First-principles data

At the r2SCAN meta-GGA level, SrB6 (space group Pm-3m) shows a wavenumber of the lowest-lying optical phonon at the Brillouin zone centre (negative if imaginary) of 168.1 1/cm.